* cubic Co10SnB3 in Fm-3m: r2SCAN magnetization 0.93 T, spin polarisation P(EF) -67 %
* Sr3PtAl3Ge2 in P-62m: r2SCAN Pt 5d orbital occupancy per atom 9.1, band center ε_5d − EF of occupied Pt states -3.26 eV, Al 3p orbital occupancy per atom 2.3, band center ε_3p − EF of occupied Al states -2.71 eV, Ge 4s orbital occupancy per atom 1.5, band center ε_4s − EF of occupied Ge states -7.85 eV
* Ho3Tl5 in Cmcm: r2SCAN C44 18.6 GPa, C55 20.1 GPa, C66 33.3 GPa
* tetragonal Ag2(SH)Cl in P4mm: HSE06 calculated smallest valence-to-conduction band separation at the same k-point 3.88 eV, calculated Eg (with SOC) 2.22 eV
* orthorhombic YMnAl in Pnma: r2SCAN net magnetic moment μ 0.00 Bohr magnetons per atom
* hexagonal Hf3Zr7Ga3Sb3 in P-62m: r2SCAN absolute value of eQV_zz/h at the gallium nucleus 26.2 MHz, frequency of the uppermost Ga NQR line 14.6 MHz, Vzz(Sb) -10.2 ×10²¹ V/m², EFG asymmetry (Sb) 0.73, absolute value of eQV_zz/h at the antimony nucleus 134 MHz, frequency of the uppermost Sb NQR line 37.0 MHz
* orthorhombic Ni5Ge2 in Cccm: r2SCAN Ni 3d orbital occupancy per atom 8.9, band center ε_3d − EF of occupied Ni states -2.02 eV, Ge 4s orbital occupancy per atom 1.5, band center ε_4s − EF of occupied Ge states -9.82 eV, Ge 4p orbital occupancy per atom 3.1, band center ε_4p − EF of occupied Ge states -4.66 eV
* Ca2Rh5Ga2Si in P4/mbm: r2SCAN imaginary part of the interband dielectric function at 0.5 eV 46, imaginary part of the interband dielectric function at 0.75 eV 41, imaginary part of the interband dielectric function at 1 eV 29, imaginary part of the interband dielectric function at 1.25 eV 21, imaginary part of the interband dielectric function at 1.5 eV 19, imaginary part of the interband dielectric function at 2 eV 16